First-principles data

L12 CrPt3 (No. 221), ε_biax = +2.25% in the (110) plane, all other strains zero by HSE06 → calculated bandgap 0.00 eV
tetragonal MoPtAl2 (No. 123) by MS2 → formation energy from the elements -0.58 eV/atom
trigonal Ca3Cu2Zn2P4 (No. 164), uniaxially strained by -3% along [0001] by PBEsol → minimum optical phonon frequency ω_min at the Γ point (imaginary modes negative) 60.53 cm^-1
rhombohedral WTiC2 (No. 166) by PBEsol → ρ(300 K) 30.6 μΩ-cm
tetragonal NbRhPtPd (No. 119) by PBEsol → θ_D^el 390.7 K
cubic MnCoNiTl (No. 216) by r2SCAN → average volume per atom 14.1 Å3/atom
tetragonal CaPdGa2Ge (No. 107) by optB88-vdW → density of states N(E) averaged over approximately E_F ± 0.2 eV 0.346 states/eV per atom, isotropic shear modulus μ (Hill approximation) 20.17 GPa, isotropic Young's modulus in the Voigt–Reuss–Hill (VRH) scheme 54.60 GPa, elastic constant C11 81.56 GPa, elastic constant C12 36.05 GPa, elastic constant C13 61.43 GPa
rhombohedral Ti3Cr2 (No. 166), same cell size and shape as Ti3Mo2 by HISS → minimum optical phonon frequency ω_min at the Γ point (imaginary modes negative) -106.4 cm^-1
rhombohedral Ti2W5 (No. 166) by PBEsol (remark: without LO-TO splitting) → maximum zone-center phonon frequency (no LO-TO splitting) 292 cm^-1
hexagonal Ti2RhPdGa2 (No. 187) by PBEsol → average volume per atom 14.4 Å3/atom
La2SnSi3Sb2 (Fmmm) by r2SCAN → average volume per atom 24.2 Å3/atom
cubic ZrPdCuSn (No. 216) by HSE12s → density of states N(E) averaged over approximately E_F ± 0.2 eV 0.302 states/eV per atom, average electron speed at the Fermi level 7.632 10⁵ m/s, isotropic shear modulus μ (Hill approximation) 39.30 GPa, isotropic Young's modulus in the Voigt–Reuss–Hill (VRH) scheme 107.9 GPa, elastic constant C11 162.4 GPa, elastic constant C12 130.3 GPa
trigonal NbMoN (No. 157) by optB88-vdW → average volume per atom 13.0 Å3/atom
Ca2Mn2Ge2C (C2/m) by PET-OMat-S (machine-learned potential) → formation energy from the elements -0.35 eV/atom
tetragonal YPtAuAg (No. 119), uniaxially strained by +1% along [001] by PET-OMat-S (machine-learned potential) → average volume per atom 19.1 Å3/atom
tetragonal CuTl3P2Te2 (No. 115) by PET-MAD-S 1.6 (machine-learned potential) (remark: without LO-TO splitting) → maximum zone-center phonon frequency (no LO-TO splitting) 270 cm^-1